Calculated properties

DFT-PBEsol gives VMnLi<sub>4</sub>P<sub>3</sub>O<sub>12</sub> [P1] a compression modulus of 86 GPa.
TM gives NiPtBa<sub>2</sub>S<sub>6</sub> [Fm-3m] (under 1 GPa pressure) a DOS within ~0.2 eV of E<sub>F</sub> of 1.043 states/eV per atom.
optB86b-vdW gives Ga<sub>3</sub>Np [P4/mmm] (+2.25% [110] uniaxial strain) (remark: not the ground state) a total magnetic moment per atom of 0.00 μB/atom.
DFT (r2SCAN) predicts that AuTa<sub>4</sub> [Fmmm] (biaxial ε<sub>∥</sub> = +1.6%, (001) plane) has a lattice constant a of 3.501 Å, a lattice parameter b of 4.642 Å, a cell parameter along the c axis of 22.34 Å, a ρ<sub>calc</sub> of 16.84 g cm⁻³, a mean NN distance of 2.818 Å and a minimum first-shell coordination distance d<sub>min</sub> of Au of 2.844 Å.